DFT results

We ran harmonic transition-state theory on RPBE//rev-vdW-DF2 on the reaction Si2H6* → 2 SiH3* on Ru(10-15) precovered with 2.4 Me-amd per nm² (1.69 nm² cell, Me-amd: N,N'-dimethylacetamidinate) (remark: an adsorbate has partly split; an adsorbed state may be short-lived; it may split as it lands; the barrier may be far too high, as the path may not begin at the reactant's lowest pose; only an estimate, as no saddle converged) and found that its log10 of the forward rate coefficient in s⁻¹ at 200 °C is 8.7, its log10 of the forward rate coefficient in s⁻¹ at 300 °C is 9.4 and its log10 of the forward rate coefficient in s⁻¹ at 400 °C is 9.9.
When a Ga atom (neighbours O at 1.81, 1.83, 1.86 and 1.91 Å; nearest metal Zn at 2.88 Å) in a-In–Ga–Zn–O with cation ratio In:Ga:Zn = 1:3:6 (defect-free, melt-quenched sample 5) is calculated with DFT (r2SCAN) (remark: not checked against measurements; a learned potential made the glass), the initial-state ΔBE(Ga 1s) vs. the Ga mean in the defect-free film is 0.19 eV.
When the gas-phase ligand exchange Ni(acac)2 + SiH2I2 → Ni(acac)I + SiH2IOC(CH3)(CHC(CH3)(O)) (acac: acetylacetonate) is calculated with ωB97X-D3(BJ), the length of the newly formed Ni–I bond in the first product is 2.43 Å, the Mayer bond order of the new Ni-I bond in the first product is 1.11, the Ni Hirshfeld charge (first product) is 0.36 e, the distance between the newly bonded Si and O atoms in the second product is 1.72 Å, the Mayer bond order (MBO) of the newly formed Si–O bond in the second product is 1.44 and the Si Hirshfeld charge (product 2) is 0.33 e.
We ran hybrid DFT (HSE06) on a nitrogen dopant on an oxygen site next to a lanthanum dopant on a zirconium site in baddeleyite (zirconium(IV) oxide) (charge +3, spin 1/2, on the O site with 3 Zr at a mean 2.09 Å, about C1 symmetry, nucleus: Zr with 7 O at 2.02 to 2.30 Å and 1 N at 2.58 Å, 2.58 Å from the atom with the most spin) (remark: the isotropic part is numerically unsure by about 3 MHz; the isotropic part lacks core polarization) and found that its ⁹¹Zr principal hyperfine coupling constant of smallest magnitude is -9.37 MHz, its A(⁹¹Zr) principal value (middle in magnitude) is -10.6 MHz and its A(⁹¹Zr) principal value (largest in magnitude) is -14.0 MHz.
We ran DFT (r2SCAN) on a magnesium dopant on a silicon site next to an arsenic dopant on a silicon site in 4H-carborundum (4H phase, q = -1, Si lattice site with 4 Si–C distances of 1.88–1.89 Å) and found that its Bader charge of one C atom 1.2 Å from the defect center is -2.22 e, its average Bader charge of 2 C atoms 2.5 Å from the defect center is -2.26 e, its average Bader charge of 2 C atoms 2.6 Å from the defect center is -2.75 e, its average Bader charge of 2 Si atoms 2.7 Å from the defect center is 2.75 e, its Bader charge of one C atom 3.3 Å from the defect center is -2.29 e and its Bader charge of one Si atom 3.4 Å from the defect center is 2.74 e.
When a scandium dopant on a silicon site in NiSi (nickel monosilicide) (Pnma) is calculated with optB86b-vdW on r2SCAN geometries (remark: not checked against measurements), the Sc impurity formation energy, referenced to bulk Sc and bulk Si is 0.05 eV.
When a near-interface As vacancy at Al2O3 on As-terminated In0.5Ga0.5As(001) (d = 1.1 Å into In0.5Ga0.5As, interface 1: upper As-term. In0.5Ga0.5As(001)/Al2O3) is calculated with DFT (r2SCAN) (remark: one site in one model; shallow levels aren't counted), the charge state with the lowest formation energy at every Fermi level in the In0.5Ga0.5As gap is 1 e.
We ran LC-ωPBE-D3(BJ)/SMD//B3LYP-D4 on Si-O bond breaking by H2O in the water-solvated SiF3-OSi(OH)3 cluster model of SiO2 (2 additional explicit water molecules, pure water, associative mechanism) (remark: this method missed its lab check) and found that its Gibbs free energy of the third intermediate (adduct) relative to the separated reactants at 25 °C is 25.3 kJ/mol, its Gibbs free energy change at 25 °C on going from the separated reactants to transition state 4 (breaking of the Si-O bond) is 38.3 kJ/mol and its ΔGPC relative to isolated reactants (T = 25 °C) is 20.9 kJ/mol.